Calculated properties

| crystal | space group | system | theory | remark | result |
|---|---|---|---|---|---|
| HfZr4TiN6 | Pm | - | DFT-HSE06 | - | density of states within about 0.4 eV of the Fermi level 0.294 states/eV per atom |
| TaNbMoRh | F-43m | neutral Rh-on-Nb antisite, 32-atom cell, from the pure elements | DFT-HSE06 | doubtful: it includes the strain energy of another functional's geometry | formation energy -0.2 eV |
| ZrNiSi | I4/mmm | (001) surface, 6.5 Å film | optB86b-vdW | - | density of states within about 0.2 eV of the Fermi level 1.500 states/eV per atom |
| MnNb2S6 | C2/m | free-standing 2D crystal, number of layers: 1 | DFT-HSE06 | not the ground state | magnetic moment 0.3 μB/atom |
| Mg4Au2In | R-3m | - | DFT-PBEsol | - | bulk modulus 63 GPa |
| AgInSe2 | R-3m | As substituting for In, 1 in 7 | r2SCAN+rVV10 | - | substitution energy 1.3 eV |
| Hf4C2SbTe | P-6m2 | Si substituting for C, 1 in 8 | DFT-HSE06 | - | substitution energy 1.7 eV |
| Sr2Pd2Zn3(0 1 0) surface | C2/m | 10.3 Å thick layer | DFT-r2SCAN | - | density of states within about 0.2 eV of the Fermi level 0.421 states/eV per atom |
| Ca4Ag3Ge | R-3m | - | r2SCAN+SOC | - | density of states within about 0.4 eV of the Fermi level 0.415 states/eV per atom |
| Ni3P (trinickel phosphide) | - | (001) slab, thickness of about 10 Å, with substitution of the outermost Ni by Cu | DFT-HSE06 | - | work function 3.6 eV |
| Bi2Ge3O9 | P63/m | iridium-on-bismuth substitution, 1 of 4 replaced | DFT-r2SCAN | - | substitution energy 4.7 eV |
| LuNbSi | P4/nmm | - | rSCAN | - | density of states within about 0.4 eV of the Fermi level 0.701 states/eV per atom |